Computed values

compound & space group & case & theory & remark & result & observed \\
\hline
barium ruthenium niobium oxide Ba₂RuNbO₆ & P4/mmm, No. 123 & +2% biaxial strain in the (001) plane & PBE & - & mean atomic volume 14.0 Å^3/atom & - \\
YSc5N6 & Pmmm & - & r²SCAN & - & unit-cell parameter a 3.233 Å; b-axis length 4.591 Å; c lattice constant 9.721 Å; theoretical density 4.578 g cm⁻³; average nearest-neighbor distance ⟨dNN⟩ 2.260 Å; shortest Y–neighbor distance in the first coordination shell 2.296 Å & - \\
strontium lead titanium oxide SrPbTi₂O₆ & I4mm, No. 107 & +1.5% uniaxial strain along [100], other dimensions held & PBEsol & - & calculated energy gap 2.03 eV & Pb0.5Sr0.5TiO3 (alloy): optical gap = 3.55 eV (film) \\
CaAgCoAs2 & I-4m2 & - & r²SCAN & doubtful: it includes the strain energy of another functional's geometry & ΔEf -0.38 eV atom⁻¹ & - \\
BaSr2Zr3O9 & P-3m1 & - & rigid-ion Morse (force field) & without LO-TO splitting & highest phonon wavenumber at q = 0 (without LO–TO splitting) 947 cm-1 & - \\
NiAs-type TiS & - & - & PBEsol & doubtful: it includes the strain energy of another functional's geometry & ΔEf -1.60 eV atom⁻¹ & formation enthalpy = -65 kcal/mol (298 K) \\
PbSiS₄ & P-4m2, No. 115 & - & PBE+D3(BJ) & - & ΔEf -0.27 eV atom⁻¹ & - \\
K2Li2AsBr & R3m & at 0.5 GPa & LDA & - & mean atomic volume 29.6 Å^3/atom & - \\
strontium lead tin oxide SrPbSn₂O₆ & Amm2, No. 38 & -1.5% uniaxial strain along [010] & PBE & doubtful & mh* (harmonic average over directions) 1.078 m0 & - \\
BiNbS₂Se₂ & - & isolated sheet, +3% biaxial strain in its plane & revPBE & - & calculated lowest direct bandgap 0.940 eV & - \\
W6Mo & Fmmm & -2% biaxial strain in the (010) plane & PBEsol & - & longest W–X distance (X = first-shell neighbor) 2.744 Å; out-of-plane strain normal to (010) 1.718 % & - \\
zirconium chloride ZrCl₄ & P2/c, No. 13 & - & rev-vdW-DF2 & doubtful & mh* (harmonic average over directions) 1.724 m0 & - \\